Calculated properties

Calculations on NbTe5 (space group Cmcm) with r2SCAN+D4 yield a ΔE_f of -0.3 eV per atom. Calculations on CoCaB (space group P4/nmm) with r2SCAN+rVV10 yield a ΔE_f of -0.3 eV per atom. Calculations on Ag2HgSnTeSe3 (space group P1) with r2SCAN yield a ΔE_f of -0.3 eV per atom. Calculations on Ca₂SrO₃ (space group P3̄m1) with r2SCAN yield a ΔE_f of -3.1 eV per atom. With r2SCAN+rVV10, we obtain for Ca4Se3 (space group Pm-3m) a ΔE_f of -1.9 eV per atom. Calculations on AlGeP (space group R3m) with r2SCAN yield a ΔE_f of -0.4 eV per atom. With r2SCAN, we obtain for Sr-åkermanite (distrontium magnesium disilicate) (space group P4̄2₁m) a ΔE_f of -3.3 eV per atom. As measured, Sr2MgSi2O7 (P-421m) has a formation enthalpy of -921.74 kcal/mol (298 K). With r2SCAN, we obtain for Ru₃Mn (space group P6₃/mmc) a ΔE_f of 0.0 eV per atom.